{"formula": "α-cristobalite SiO2(101) with single silanols (one OH per surface Si) at 4.9 per nm²", "case": "reaction O-Fe(C5H5)* + HCOOH → O-Fe(O2CH)* + CpH (co-reactant's ligand exchange; following O-H* + FeCp2 → O-Fe(C5H5)* + CpH; the grafted Fe is bonded to one O and one OH of the surface), cell cross-section 1.63 nm² parallel to the surface", "xc": "r²SCAN+rVV10", "Fe-O internuclear distance across the new bond in the optimized product structure [Å]": 2.19}